Computed values

formula; symmetry; case; theory; remark; result
Si3Ge2Sn; I-4m2; -1.2% uniaxial strain along [001]; vdW-DF3-opt2; -; volume per atom 23.2 Å³/atom
LiVF6; C2/m; +1.2% uniaxial strain along [001]; PET-OMAD-S (machine-learned potential); -; "E_strain 0.135 meV/atom; uniaxial stress (tension positive) 0.268 GPa"
Al4YZn; Immm; -; HSE06; doubtful: it includes the strain energy of another functional's geometry; E_form -0.23 eV/atom
AuCd2AlS4; I-42m; -; PET-OMat-S+D3(BJ) (machine-learned potential); -; E_form -0.67 eV/atom
H2ScBr5; P1; -; r²SCAN+D3(BJ); -; E_form -1.23 eV/atom
CdAg2GeS2Se2; Fmm2; -; PET-OMAD-S (machine-learned potential); without LO-TO splitting; top zone-centre optical mode 337 cm^-1
SnSc2MgO6; R3; at 4 GPa; HSE06; -; theoretical minimum vertical band gap 5.745 eV
delta-SnAu; P63/mmc; +0.5% uniaxial strain along [11-20]; LDA (VWN); -; "near-Fermi-level density of states (DOS, window half-width ≈ 0.2 eV) 0.330 states/eV per atom; Fermi-surface average of v_F 11.35 10⁵ m/s"